With DFT (r2SCAN), we obtain for LuYAl2O6 (space group R32) a mh* (harmonic average over directions) of 0.929 m_e. Calculations on α-Fe2O3 (+4.5% biaxial strain in the (0001) plane, other dimensions held) with DFT-PBE (remark: doubtful: the run may have ended in a false, metastable or unconverged electronic or spin state) yield a mh* (harmonic average over directions) of 1.370 m_e and a maximum local spin moment of 3.725 Bohr magnetons. When unstrained Fe2O3 (α, corundum, R-3c) is measured, the ordered moment is 5 μB (for Fe). With DFT-PBEsol, we obtain for a two-dimensional crystal of ordered W0.5Mo0.5S2 (-1% uniaxial strain in its plane, at right angles to a shortest lattice vector) a mh* (harmonic average over directions) of 0.494 m_e, an energy relative to the unstrained structure of 1.527 meV/atom and a uniaxial stress as force per unit width (positive for tension) of -1.512 N/m. With SCAN, we obtain for ordered Ge0.5Si0.5O2 (space group F-43m) (on the lattice of SnSiO4) (remark: doubtful) a mh* (harmonic average over directions) of 1.835 m_e. Calculations on cubic SrSnO3 (space group Pm-3m) (at 4 GPa) with r²SCAN+SOC (remark: doubtful) yield a mh* (harmonic average over directions) of 1.001 m_e. With DFT-PBEsol, we obtain for PbCaZr2O6 (space group I-42m) a mh* (harmonic average over directions) of 1.227 m_e. With DFT (LDA), we obtain for AgSbSSe (space group R3m) a mh* (harmonic average over directions) of 0.167 m_e. Calculations on BeCl2 (space group Ibam) (on the lattice of BeBr2) with PBE+D3(BJ) yield a mh* (harmonic average over directions) of 3.599 m_e.